Computed values

Task: estimate the DFT (PBEsol) result for InGa6P7 [R3m] (-1% biaxial strain in the (0001) plane).
Answer: calculated direct gap Eg,dir 1.202 eV

Q: What does HSE06 hybrid DFT give for Al3NPAs [P3m1] (at 16 GPa)?
A: The calculated direct gap Eg,dir is 0.263 eV.

Task: estimate the DD-RSH-CAM result for MgCd2HgTe4 [I-42m].
Answer: calculated direct gap Eg,dir 1.793 eV

Task: estimate the DD-RSH-CAM+SOC result for Rb2LuScS4 [P2/m].
Answer: calculated direct gap Eg,dir 3.676 eV